When cubic AlV2O4 (relaxed from Imma) is calculated with WC (remark: not the ground state), the average DOS within approximately ±0.4 eV of the Fermi level is 0.612 states/eV per atom and the spin polarisation of the electronic states near the Fermi level is 43.96 %.

When Hf2S3Se (Imm2) (on the lattice of Mo2S3Se) is calculated with LAK, the average DOS within approximately ±0.4 eV of the Fermi level is 0.220 states/eV per atom.

We ran GFN1-xTB (tight binding) on TaWMo2Se8 (P-6m2) (-0.8% isotropic strain within the (0001) plane) and found that its average DOS within approximately ±0.4 eV of the Fermi level is 0.295 states/eV per atom, its elastic strain energy is 1.334 meV atom⁻¹ and its average of the two in-plane principal stresses (tension taken as positive) is -1.399 GPa.

When TaMoSe4 (P-3m1) (-0.75% biaxial strain in the (0001) plane) is calculated with PBE+D3(BJ), the average DOS within approximately ±0.4 eV of the Fermi level is 0.357 states/eV per atom, the elastic strain energy is 1.691 meV atom⁻¹ and the average of the two in-plane principal stresses (tension taken as positive) is -1.634 GPa.

When ordered PtS0.5Se1.5 (Pm) is calculated with PBE+D3(BJ), the average DOS within approximately ±0.4 eV of the Fermi level is 0.232 states/eV per atom.

We ran GFN1-xTB (tight binding) on Mo3ReS8 (P-6m2) ([1-100]–[11-20] shear strain: +4.5%) and found that its average DOS within approximately ±0.4 eV of the Fermi level is 0.208 states/eV per atom, its elastic strain energy is 4.189 meV atom⁻¹ and its shear stress σs is 1.668 GPa.

When WTi3O8 (C222) is calculated with PBE (remark: doubtful), the average DOS within approximately ±0.4 eV of the Fermi level is 0.504 states/eV per atom and the spin polarisation of the electronic states near the Fermi level is 49.03 %.

When Ca2Cu6P5 (I4/mmm) is calculated with PBE, the average DOS within approximately ±0.4 eV of the Fermi level is 0.208 states/eV per atom.

When HfTa2Nb4N7 (Cm) (biaxially strained by +1% in the (001) plane, cell otherwise fixed) is calculated with vdW-DF-C09, the average DOS within approximately ±0.4 eV of the Fermi level is 0.372 states/eV per atom.

When HfTa2NbN4 (P3m1) (P3m1-ordered, unlike-pair fraction 10%) is calculated with LDA, the average DOS within approximately ±0.4 eV of the Fermi level is 0.244 states/eV per atom.

When ZrTiSi4 (Pmmn) is calculated with PBE, the average DOS within approximately ±0.4 eV of the Fermi level is 0.274 states/eV per atom.

When W3SnSe8 (Pmm2) is calculated with rev-vdW-DF2, the average DOS within approximately ±0.4 eV of the Fermi level is 0.248 states/eV per atom.

When PbGeCSi (P3m1) (under 3 GPa pressure) is calculated with SCAN, the average DOS within approximately ±0.4 eV of the Fermi level is 0.191 states/eV per atom.

When ZrTi6N7 (C2/m) (+0.75% isotropic strain within the (001) plane) is calculated with PBEsol, the average DOS within approximately ±0.4 eV of the Fermi level is 0.410 states/eV per atom, the elastic strain energy is 1.966 meV atom⁻¹ and the average of the two in-plane principal stresses (tension taken as positive) is 4.516 GPa.

When lautite (CuAsS) is calculated with r2SCAN, the average DOS within approximately ±0.4 eV of the Fermi level is 0.079 states/eV per atom.

When VSn3S7Se (P3m1) is calculated with r2SCAN+rVV10, the average DOS within approximately ±0.4 eV of the Fermi level is 0.190 states/eV per atom, the spin polarisation of the electronic states near the Fermi level is 79.76 % and the maximum site-projected spin moment is 1.379 μB.

When W2GeSiTe8 (Pmmm) is calculated with r2SCAN, the average DOS within approximately ±0.4 eV of the Fermi level is 0.801 states/eV per atom.

When TaWB4 (P-6m2) (at the lattice parameters of ZrWB4) is calculated with WC, the average DOS within approximately ±0.4 eV of the Fermi level is 0.264 states/eV per atom.

When Cd6SnSe7 (I4/mmm) is calculated with r2SCAN+SOC (remark: doubtful), the average DOS within approximately ±0.4 eV of the Fermi level is 0.108 states/eV per atom.

We ran r2SCAN+rVV10 on NbWMo2Se8 (P-6m2) and found that its average DOS within approximately ±0.4 eV of the Fermi level is 0.223 states/eV per atom.

When ordered Si2.5Ge0.5P4 (Pm) (+1.5% isotropic strain within the (010) plane) is calculated with PBE+D3, the average DOS within approximately ±0.4 eV of the Fermi level is 0.150 states/eV per atom.

We ran PBE+D3 on In4Al2N3As3 (Pmm2) and found that its average DOS within approximately ±0.4 eV of the Fermi level is 0.181 states/eV per atom.

When Ti5RuAl10 (P4mm) is calculated with WC, the average DOS within approximately ±0.4 eV of the Fermi level is 0.538 states/eV per atom.

We ran PBEsol on NbMoPt4Si6 (Pm) ([010] axis strained by -1.5%, remaining dimensions unchanged) and found that its average DOS within approximately ±0.4 eV of the Fermi level is 0.221 states/eV per atom, its elastic strain energy is 3.258 meV atom⁻¹ and its tension-positive uniaxial stress is -4.711 GPa.

We ran LDA on Mo4S5SeTe2 (P3m1) (under 1 GPa pressure) (remark: doubtful) and found that its average DOS within approximately ±0.4 eV of the Fermi level is 0.101 states/eV per atom.

When EuYRu4Al6 (P6/mmm) (+2.25% shear strain between [1-100] and [0001]) is calculated with PBEsol, the average DOS within approximately ±0.4 eV of the Fermi level is 1.073 states/eV per atom, the spin polarisation of the electronic states near the Fermi level is 25.60 %, the maximum site-projected spin moment is 6.423 μB, the elastic strain energy is 1.906 meV atom⁻¹ and the shear stress σs is 1.597 GPa.

We ran revPBE on Mg5Co9P7 (P-6) (+2% uniaxial deformation along [0001]) and found that its average DOS within approximately ±0.4 eV of the Fermi level is 0.646 states/eV per atom.

When HfTiVN3 (P-3m1) (on the lattice of HfTiNbN3) is calculated with r2SCAN, the average DOS within approximately ±0.4 eV of the Fermi level is 0.566 states/eV per atom.

When Ru2B3C (Pmn21) is calculated with r2SCAN+rVV10, the average DOS within approximately ±0.4 eV of the Fermi level is 0.430 states/eV per atom.

We ran TPSS on InAu3O2 (Pmma) and found that its average DOS within approximately ±0.4 eV of the Fermi level is 0.188 states/eV per atom.

We ran LDA on delta-MoN (P63mc) (+2.25% isotropic strain within the (0001) plane) and found that its average DOS within approximately ±0.4 eV of the Fermi level is 0.381 states/eV per atom, its elastic strain energy is 19.16 meV atom⁻¹ and its average of the two in-plane principal stresses (tension taken as positive) is 13.28 GPa.

We ran PBEsol on Ti2NbAlC2 (P3m1) (under 6 GPa pressure) and found that its average DOS within approximately ±0.4 eV of the Fermi level is 0.323 states/eV per atom.